* RbPbBeBr5 in C2/c: r2SCAN+rVV10 occupied Br 4p band center relative to the valence band maximum -1.80 eV
* KSr2PuBr8 in P2/m: r2SCAN+U occupied Br 4p band center relative to the valence band maximum -1.73 eV
* Tl3YSc2Se6 in C2/m: r2SCAN+rVV10 occupied Se 4p band center relative to the valence band maximum -2.94 eV
* K3PaSe8 in I-42m: r2SCAN+rVV10 occupied Se 4p band center relative to the valence band maximum -2.53 eV
* TlMnTiCl6 in Cc: r2SCAN+U+rVV10 occupied Ti 3d band center relative to the valence band maximum -2.52 eV, chlorine 3p occupation number per atom 5.5, occupied Cl 3p band center relative to the valence band maximum -3.18 eV
* Eu2TeI2 in R-3m: r2SCAN+rVV10 occupied Te 5p band center relative to the valence band maximum -3.23 eV, iodine 5p occupation number per atom 5.3, occupied I 5p band center relative to the valence band maximum -3.82 eV
* Bi3SBr7 in P3m1: r2SCAN+rVV10 occupied Br 4p band center relative to the valence band maximum -1.57 eV
* Ba2MnZrSe5 in Cmc2_1: r2SCAN+rVV10 occupied Se 4p band center relative to the valence band maximum -2.09 eV